Simulation summary

4H-SiC (P63mc), Mg on Si's site next to O on C's site, 4H polytype, charge -1, Cs symmetry by RPBE at r2SCAN's lattice → average distance between the defect O atom and 2 neighboring Si atoms 1.777 Å